Compound; Space group; Method; Result
RaBaSe2; #166; hybrid DFT (HSE06); "ρ 5.675 g cm⁻³; mean nearest-neighbour distance 3.350 Å; a 4.759 Å; lattice parameter c 23.33 Å; Ba-site bond length averaged over the 6 nearest neighbours 3.334 Å"
La2ZnGa; Pmm2; DFT (r2SCAN); formation energy from the elements -0.5 eV per atom